Calculated properties

When the anation of [GeF(H2O)2]⁺ by F⁻ to yield [GeF2(H2O)] and H2O in aqueous medium is calculated with LC-ωPBE-D3(BJ)/SMD//B3LYP-D4 with no outer waters (remark: the same calculation in ωB97M-V/SMD missed its lab check; the method's mean absolute error on like measurements is 10.4 log units), the decadic logarithm of the complexation constant at 25 °C is 24.0. We ran r2SCAN-D4//ωB97X-D3(BJ) on ScCl3 + GeH2 → Sc(GeH2Cl)Cl2 (insertion, gas phase) (remark: the same calculation in ωB97M-V missed its lab check on transition metals' reaction enthalpies; the bond is only partly broken in the product) and found that its enthalpy change of the reaction at 298 K is -151.5 kJ mol⁻¹. We ran hybrid DFT (HSE06) on the C_Al-V_Al complex in alpha-Al2O3 (charge +3, spin 5/2, about C1 symmetry, nucleus: O with 3 Al at 1.86 to 1.94 Å, 8.9 Å from the atom with the most spin, mean of 2 alike) and found that its ¹⁷O hyperfine coupling (Axx + Ayy + Azz)/3 is -9.53 MHz, its axial component of the ¹⁷O hyperfine tensor, (A∥ − A_iso)/2 is -24.1 MHz, its ¹⁷O CQ is -13.0 MHz, its η_EFG is 0.21, its spin density integrated over the atom's Voronoi cell is 0.774 electrons and its site-projected net spin of s character (PAW sphere) is 0.012 electrons. When an ordered alloy with Bi on 1 of 8 P sites in InP [F-43m, cubic] (neutral In8P7Bi supercell, space group F-43m, (111)[11-2] shear, all other stress components relaxed) is calculated with DFT (PBEsol), the true shear stress at a shear strain of 1.4% is 0.30 GPa, the true shear stress at a shear strain of 3.5% is 0.74 GPa, the true shear stress at a shear strain of 7% is 1.38 GPa, the true shear stress at a shear strain of 10.5% is 1.92 GPa, the true shear stress at a shear strain of 14% is 2.35 GPa and the true shear stress at a shear strain of 17.5% is 2.67 GPa. When the reaction N-H* + Ge(OMe)4 → N-Ge(OMe)3* + MeOH (first ligand exchange) on (0001)-oriented beta-Si3N4 with surface concentrations of 6.0 NH2/nm2 and 6.0 NH/nm2 (computational cell spanning 1.50 nm^2) is calculated with HSE06-D3(BJ)//r2SCAN+rVV10 with a ωB97M-V cluster correction (remark: r2SCAN+rVV10 missed its lab check on barriers), the reaction barrier with respect to the adsorbed initial state is 0.74 eV, the saddle-point energy relative to the reactant asymptote is -0.08 eV, the reverse activation energy relative to the adsorbed products is 0.69 eV and the overall activation energy (maximum energy increase from any state to any later state, including desorption) is 0.74 eV. We ran HISS + one-dimensional multiphonon theory with HSE06 coupling on a vacancy of Ti in tetragonal SrTiO3 [I4/mcm] (net spin 1 μB at charge -1 and 0 μB at charge -2, in a metastable form at charge -1) (remark: one charge is never the lowest (negative U); depends on the cell's size; may include a distortion of the host itself; such values missed their lab check badly, and real capture can be far faster) and found that its direct multiphonon electron capture cross-section at 300 K, charge state -1 is 3.7e-19 cm². We ran PBEsol on HSE06 geometries on Hf on Ge's site next to a vacancy of Ge in alpha-quartz GeO2 [P3121] (charge -1, spin 1/2, about C1 symmetry, nucleus: O with 1 O at 1.31 Å and 1 Ge at 1.85 Å, 1.31 Å from the atom with the most spin) and found that its ¹⁷O hyperfine coupling (Axx + Ayy + Azz)/3 is -11.2 MHz, its axial component of the ¹⁷O hyperfine tensor, (A∥ − A_iso)/2 is -56.3 MHz, its ¹⁷O CQ is -12.0 MHz and its spin density integrated over the atom's Voronoi cell is 0.328 electrons. We ran r2SCAN+rVV10 on the removal of one surface atom as GaBr3(g) on clean GaAs(110) surface after uptake of 4.4 Br atoms/nm² (in-plane supercell area: 1.35 nm2) (remark: not checked against measurements; a rebuilt layer, which a real surface needn't reach; an upper bound) and found that its energy cost of removal at the easiest site found, with any ligands abstracted from the surface is 3.38 eV.